Pt2GeSi (No. 26) by PET-OMAD-S (machine-learned potential) => lowest q = 0 optical phonon frequency ν_opt (minus sign if imaginary) 11.64 cm^-1
In2AlNP2 (No. 156) by DFT-PBEsol => lowest q = 0 optical phonon frequency ν_opt (minus sign if imaginary) 60.48 cm^-1
HfTiN (No. 65) by PET-OMAD-S (machine-learned potential) => lowest q = 0 optical phonon frequency ν_opt (minus sign if imaginary) 124.2 cm^-1
Ni3Cu2Al5 (No. 123) by DFT-PBE => lowest q = 0 optical phonon frequency ν_opt (minus sign if imaginary) 87.98 cm^-1
Cd5SSe2Te2 (R3m) by PET-MAD-S 1.6 (machine-learned potential) => lowest q = 0 optical phonon frequency ν_opt (minus sign if imaginary) 23.91 cm^-1
Na2Ag3Cl5 (No. 12) by PET-OMAD-S (machine-learned potential) => lowest q = 0 optical phonon frequency ν_opt (minus sign if imaginary) 42.59 cm^-1
Ta5Nb (No. 10) by DFT-PBEsol => lowest q = 0 optical phonon frequency ν_opt (minus sign if imaginary) 64.31 cm^-1
HfMoN2 (P-6m2) by DFT-PBEsol => lowest q = 0 optical phonon frequency ν_opt (minus sign if imaginary) 155.3 cm^-1
NaBiAsBr (No. 160) by SevenNet-0+D3(BJ) (machine-learned potential) => lowest q = 0 optical phonon frequency ν_opt (minus sign if imaginary) 41.38 cm^-1
MgZnSe2 (No. 156) by PET-OMAD-S (machine-learned potential) => lowest q = 0 optical phonon frequency ν_opt (minus sign if imaginary) 47.34 cm^-1
IrPd2NiGe2 (No. 115) by PET-OMat-S (machine-learned potential) => lowest q = 0 optical phonon frequency ν_opt (minus sign if imaginary) 63.00 cm^-1
Li4Ag2InBi (No. 160) by DFT-PBEsol => lowest q = 0 optical phonon frequency ν_opt (minus sign if imaginary) 45.79 cm^-1
As4S3Se3 (No. 8) by PET-OMat-S+D3(BJ) (machine-learned potential) => lowest q = 0 optical phonon frequency ν_opt (minus sign if imaginary) 54.58 cm^-1
Fe2CoAl (P4/mmm) by MACE-MPA-0 (machine-learned potential) (remark: doubtful: it relaxed to a cell whose proportions differ from the given one's by over 8%) => lowest q = 0 optical phonon frequency ν_opt (minus sign if imaginary) 182.6 cm^-1
PtNiGeSi (No. 31) by PET-OMat-S (machine-learned potential) => lowest q = 0 optical phonon frequency ν_opt (minus sign if imaginary) 67.60 cm^-1
HgZnS2 (No. 156) by DFT-PBEsol => lowest q = 0 optical phonon frequency ν_opt (minus sign if imaginary) 36.91 cm^-1